{"compound": "4-atom Mn nanocluster on a single-layer 1T-HfS2 nanosheet", "system": "unreacted with the surface", "method": "HSE06+D3(BJ)//r2SCAN+rVV10", "remark": "the same calculation in r2SCAN+rVV10 missed its lab check; the program warned about an electronic state; its magnetic state differs between methods; the flat form isn't level", "energy of the heaped or upright form less the flat-lying form [eV]": -0.40}
{"compound": "Co", "space_group": "P63/mmc", "system": "unsupported (10-10) film with a thickness of 2.98 nm, made, 28 atomic layers, both faces Co-terminated and cut 0.71 Å above the next layer, 300 K, current along [1-210]", "method": "PBEsol", "remark": "not checked against measurements; a lower magnetic state may have been missed", "ballistic conductance per width [G₀/nm]": 42.6, "ballistic conductance per cross-sectional area [×10¹⁵ S/m²]": 1.11, "ratio to the bulk's ballistic conductance per area": 0.994, "ratio to the bulk's conductivity (at the same constant relaxation time)": 0.979, "share of the ballistic conductance in the majority spin channel [%]": 45}
{"compound": "gaseous LaCl2(OEt)", "system": "name: dichloro(ethoxo)lanthanum", "method": "ωB97X-D3(BJ)", "Hirshfeld charge on the La atom [e]": 1.00, "Hirshfeld charge on each Cl atom [e]": -0.36, "Hirshfeld charge on the ethoxo ligand [e]": -0.29}
{"compound": "the gas-phase abstraction GaF3 + GeH3 → GaF2 + GeH3F", "method": "PBE0-D3(BJ)//ωB97X-D3(BJ)", "remark": "the same calculation in ωB97M-V missed its lab check on activation energies; the saddle lies below the separated products", "activation enthalpy at 298 K (from separated reactants, doublet path) [kJ/mol]": -23.6}
{"compound": "amorphous oxide with a metal composition of In:Ga:Zn = 1:4:1", "system": "Ga atom (bonded to 5 O; 3.09 Å from the defect) at interstitial H (charge -1; as H on metal; nearest metals In at 1.8 Å, In at 3.0 Å, Ga at 3.1 Å, Ga at 3.2 Å and Ga at 3.2 Å)", "method": "LAK on r2SCAN geometries", "remark": "such values missed their lab check; a learned potential made the glass; usually not the lowest form at this charge; includes a lasting rearrangement of the glass", "quadrupole coupling C_Q of ⁷¹Ga [MHz]": -19.6}
{"compound": "rutile TiO2", "space_group": "P42/mnm", "system": "Mn_Ti, charge -2, spin 5/2, about D2h symmetry, nucleus: O with 2 Ti at 1.85 to 1.88 Å and 1 Mn at 2.11 Å, 2.11 Å from the atom with the most spin, mean of 4 alike", "method": "r2SCAN on HSE06 geometries", "remark": "in a test radical the isotropic part was over 25% off the all-electron value", "isotropic ¹⁷O hyperfine coupling a [MHz]": -7.37, "axial ¹⁷O hyperfine coupling b (A∥ = a + 2b) [MHz]": -0.72}
{"compound": "(111) MgO/CaO superlattice in the rock-salt structure", "system": "3 and 1 cation planes in turn, stress-free, space group R-3m", "method": "r2SCAN+rVV10", "remark": "not checked against measurements", "share of O in the valence band edge": 0.98, "share of Ca in the conduction band edge": 0.87, "share of O in the conduction band edge": 0.12}
{"compound": "Si", "system": "Co_i-Zn_Si, net spin 1 μB at charge 0 and 2 μB at charge -1", "method": "HSE06", "remark": "the spin is unsure", "transition level above valence band (0/-1) [eV]": 0.38, "transition level below conduction band (0/-1) [eV]": 0.76}
{"compound": "Re", "space_group": "P63/mmc", "system": "dissolved La", "method": "RPBE on r2SCAN geometries", "remark": "the same calculation in r2SCAN missed its lab check on differences between solutes; may not be converged with the cell's size; this route is in doubt", "equilibrium activation energy of diffusion by vacancies, from its most stable site [eV]": 3.71}
{"compound": "α-cristobalite SiO2(101) with a single-silanol density of 4.9 nm⁻²", "system": "band of the Si-O stretch of O bonded to Ru and Si (mixed with the motion of the slab's own bonds; one mode per cell) at the reacting site after the step O-H* + Ru(EtCp)(dmpd) → O-Ru(dmpd)* + EtCpH (dmpd = 2,4-dimethylpentadienyl), 1.6 nm² cell", "method": "r2SCAN+rVV10", "remark": "the product may have lower forms", "mean length of the stretching bonds [Å]": 1.581, "Cartesian force constant between the bond's two atoms (along the bond) [eV/Å²]": 31.9, "share of the named motion in the band [%]": 60}
{"compound": "diamond (C)", "system": "Na_C, net spin 2 μB at charge +1 and 3 μB at charge 0, in a metastable form at charge +1", "method": "DD-r2SCAN", "remark": "may be a broken-symmetry spin state", "transition level above valence band (+1/0) [eV]": 1.71, "transition level below conduction band (+1/0) [eV]": 3.88}
{"compound": "zinc blende Si0.5Ge0.5", "system": "F_i-Sn_Ge, an ordered alloy, charge +1, C1 but nearly Cs symmetry, local vibrational mode: the highest of 5 found about its light atoms, mainly a stretch of Si-F", "method": "r2SCAN", "remark": "the defect has a further local mode, which wasn't calculated", "share of the mode's kinetic energy (on the defect's F)": 0.67, "share of the mode's kinetic energy (on a Si 1.68 Å from the defect's F)": 0.33, "angle of the motion from a ⟨111⟩ direction (for the defect's F) [degrees]": 10}
{"compound": "calcium adatom on a free-standing trigonal-prismatic (2H) WS2 monolayer", "method": "HSE06", "remark": "depends on the cell's size; not checked against measurements", "binding energy of the free neutral atom to the sheet (positive if bound) [eV]": 0.60}
{"compound": "Ge", "system": "N_Ge-Ga_Ge, in its lowest form at each charge", "method": "DD-r2SCAN", "transition level above valence band (0/-1) [eV]": 0.42, "pressure coefficient of the transition level's height above the valence band (0/-1) [meV/GPa]": 24, "pressure coefficient of the transition level's depth below the conduction band (0/-1) [meV/GPa]": 24}
{"compound": "glassy Ga2O3", "system": "Ga atom (bonded to 4 O; to 5 O without the defect; 2.37 Å from the defect) at an O vacancy (charge +2; the missing O was bonded to 4 Ga; nearest metals Ga at 2.1 Å, Ga at 2.1 Å, Ga at 2.3 Å, Ga at 2.4 Å and Ga at 3.1 Å)", "method": "r2SCAN", "remark": "not checked against measurements; a learned potential made the glass; without the cell's charged background, about 0.2 eV higher per unit of positive charge; with the core hole its sign may differ", "initial-state Ga 1s binding-energy shift (relative to its element's mean in the defect-free film) [eV]": 0.64, "initial-state Ga 1s binding-energy shift (relative to the same atom without the defect) [eV]": 0.40}
{"compound": "Ga1 P1", "system": "O_P-Mg_Ga, charge -2, atom: O with 2 Ga at 1.90 Å and 1 Mg at 1.98 Å, part of the defect", "method": "HSE06 ΔSCF on r2SCAN geometries", "remark": "such values missed their lab check; one k-point can split like atoms by about 0.3 eV", "core-level O 1s binding-energy shift (relative to O on P's site at charge +1) [eV]": -1.78}